PBEsol on rescaled r2SCAN geometries gives S trapped at a vacancy of Al in TiAl3 (space group I4/mmm) (the lowest of the inequivalent Al sites, S next to 4 Ti and 8 Al) (remark: not checked against measurements) an interstitial S–vacancy binding energy without zero-point correction (positive = attractive) of 4.55 eV and a S–vacancy binding energy (relative to interstitial S, positive for attraction, with r2SCAN ZPE correction) of 4.58 eV.